Calculated properties

crystal	symmetry	case	method	result
cubic thallium hexafluorogermanate(110) surface	Fm-3m	12.0 Å film	HSE	VBM depth below vacuum 8.60 eV
tetragonal HfV2WN2(110) surface	P4mm	8.7 Å film	r²SCAN	vacuum work function 3.74 eV
cubic TaRu3B	Pm-3m	neutral Ta_Ru, 35-atom cell, from the pure elements	r²SCAN+rVV10	defect formation energy 1.61 eV
MnPtCuAl	-	(110) film, about 11 Å thick, with Cd for the outermost Al	GGA-PBEsol	mean density of states in a window of roughly ±0.2 eV centred on EF 0.492 states/eV per atom; spin polarisation in the vicinity of the Fermi level -11.94 %; highest spin moment of any atom 3.825 μB